GGA-PBE gives ordered In₀.₇₅Ga₀.₁₂₅Al₀.₁₂₅N (space group No. 6) (-1.5% biaxial strain in the (001) plane) a cell length a of 5.934 Å, a b of 3.425 Å, a c lattice constant of 11.45 Å, a mass density of 6.406 g/cm3, an average nearest-neighbour interatomic distance of 2.066 Å and a min. Al–1NN distance of 1.882 Å.
PBE+U predicts that Sr₃RuCoO₇ (space group No. 107) has a cell length a of 3.885 Å and a c lattice constant of 21.47 Å.
GGA-PBEsol predicts that ordered Hf₀.₅Zr₀.₅O₂ (space group No. 115) has a cell length a of 3.576 Å, a c lattice constant of 5.172 Å, a mass density of 8.380 g/cm3 and an average nearest-neighbour interatomic distance of 2.067 Å.
GGA-PBEsol predicts that ordered NaTa₀.₅Nb₀.₅O₃ (space group No. 123) (-3% biaxial strain in the (001) plane) has a cell length a of 3.826 Å, a c lattice constant of 7.970 Å, a mass density of 5.919 g/cm3, an average nearest-neighbour interatomic distance of 2.086 Å, a min. Na–1NN distance of 2.705 Å and a longest Na bond length in the first coordination shell of 2.776 Å.